First-principles data

half-Heusler TiIrAs (F-43m), (110) surface, 4.2 Å film / vdW-DF3-opt1 (remark: doubtful: it includes the strain energy of another functional's geometry) / surface energy: 1.93 J/m²
Mg₂CdS₂Se (Cmc2₁, orthorhombic), (100) surface, 6.2 Å thick film / MACE-MPA-0+D3(BJ) (machine-learned potential) / surface energy: 0.72 J/m²
SrLaAuSTe2 (Cmcm), (010) surface, 7.2 Å film / hybrid DFT (HSE06) / surface energy: 0.46 J/m²
NbCuSn (Pnma, orthorhombic), (010) surface, 7.8 Å thick film / WC (remark: doubtful: it includes the strain energy of another functional's geometry) / surface energy: 1.79 J/m²
orthorhombic PdGe, (110) surface, 4.5 Å thick film / hybrid DFT (HSE06) (remark: doubtful: it includes the strain energy of another functional's geometry) / surface energy: 1.22 J/m²
NbRuNiAl (F-43m, cubic), (110) surface, 10.7 Å thick film / BLYP (remark: doubtful: it includes the strain energy of another functional's geometry) / surface energy: 1.40 J/m²
RbAgH₂Br₄ (I222, orthorhombic), (010) surface, 12.1 Å thick film / DFT-PBEsol (remark: doubtful: the cells may differ in a second way, such as a distortion that only some of them made, so their differences needn't come from the stated change) / surface energy: 0.06 J/m²
SrMg₂PtIn (I4mm, tetragonal), (100) surface, 10.9 Å thick film / DFT (r2SCAN) / surface energy: 0.84 J/m²
BaZnO₂ (Pna2₁, orthorhombic), (100) surface, 9.5 Å thick film / DFT (r2SCAN) / surface energy: 0.52 J/m²
CoNiAs (P-62m, hexagonal), (10-10) surface, 10.4 Å thick film / MACE-MPA-0 (machine-learned potential) / surface energy: 1.28 J/m²
Ba₄AuAg₂ (C2/m, monoclinic), (010) surface, 12.0 Å thick film / DFT (r2SCAN) / surface energy: 0.48 J/m²
ZrRhCuSi₂ (I-4m2, tetragonal), (100) surface, 3.7 Å thick film / DFT (r2SCAN) / surface energy: 2.10 J/m²
β-Mg₂Si, (111) surface, 3.7 Å thick film / DFT-PBEsol / surface energy: 0.72 J/m²
MgPd3Cu2 (P-3m1), (10-10) surface, 14.7 Å film / r2SCAN-L (remark: doubtful: it includes the strain energy of another functional's geometry) / surface energy: 1.57 J/m²
IrAsTe (P2₁3, cubic), (001) surface, 15.4 Å thick film / BLYP (remark: doubtful: it includes the strain energy of another functional's geometry) / surface energy: 0.81 J/m²
CaIrIn₄ (Pmma, orthorhombic), (001) surface, 7.4 Å thick film / PET-MAD-S 1.6 (machine-learned potential) / surface energy: 0.88 J/m²
Al3B2P4As (Cm), (010) surface, 3.6 Å film / DFT (r2SCAN) / surface energy: 0.70 J/m²
Ag2ZnSiO4 (I-4), (100) surface, 12.4 Å film / MS0 (remark: doubtful: it includes the strain energy of another functional's geometry) / surface energy: 0.79 J/m²
SnO₂ (Fd-3m, cubic), (001) surface, 6.7 Å thick film / DFT (LDA) / surface energy: 1.09 J/m²
AuAg (Pmma, orthorhombic), (001) surface, 10.0 Å thick film / SevenNet-l3i5 (machine-learned potential) / surface energy: 0.64 J/m²
GaP (P4₂/mnm, tetragonal), (001) surface, 5.8 Å thick film / PET-OMat-S (machine-learned potential) / surface energy: 0.70 J/m² [observed: GaP (F-43m): surface energy = 0.94 J/m² ((110) face, fracture energy, fracture experiments)]
Cs2SrZn2Se4 (C2/m), (010) surface, 6.3 Å film / MS0 (remark: doubtful: it includes the strain energy of another functional's geometry) / surface energy: 0.46 J/m²
YScAuAg (F-43m, cubic), (110) surface, 9.8 Å thick film / mBEEF (remark: doubtful: it includes the strain energy of another functional's geometry) / surface energy: 1.05 J/m²
Ni₂SnSb (Pmmn, orthorhombic), (100) surface, 11.9 Å thick film / MS1 (remark: doubtful: it includes the strain energy of another functional's geometry) / surface energy: 1.33 J/m²